Computed values

The initial uptake of bis(cyclopentadienyl)ruthenium with no inhibitor on bare Ru(0001) versus amorphous Si3N4 with 4.3 F and 4.3 NH per nm² (precursor at 10 Pa) was studied in transition-state theory on rev-vdW-DF2//r2SCAN+rVV10 (no better than guessing on published processes) (remark: this method missed its lab check on sticking probabilities; first steps on ideal surfaces, not a film's selectivity; one patch of a glass that a learned potential made; the slab has a lower form; this approach missed its lab check on selectivity; uptake on Ru(0001) may be too high; uptake on fluorinated Si3N4 may be too high), where its log10 of the uptake rate on Ru(0001) over that on fluorinated Si3N4 (250 °C) equals 22.2 and its log10 of the uptake rate on Ru(0001) over that on fluorinated Si3N4 (350 °C) equals 18.6.